Computed values

compound  space group  system  functional  remark  binding energy E$_{b}$ (positive values indicate an attractive interaction) [eV]
cubic copper (Cu)  Fm-3m  substitutional W-F pair (both on Cu sites), 108-site supercell, 4.11 Å apart, on lattice sites 3.57 Å apart, sharing no host neighbours  PBEsol on rescaled r2SCAN geometries  the same calculation in r2SCAN missed its lab check on indium's pairs in Cu and Ag  -0.018